Computed values

[DFT-PBEsol] TlCrC2O6 (R-3), neutral O vacancy, 30-atom cell, from the pure elements: E_f = 4.40 eV
[DFT-r2SCAN] Hf2CrB6 (10-10) (P6/mmm), 13.8 Å slab (remark: doubtful: it includes the strain energy of another functional's geometry): surface energy = 3.16 J m-2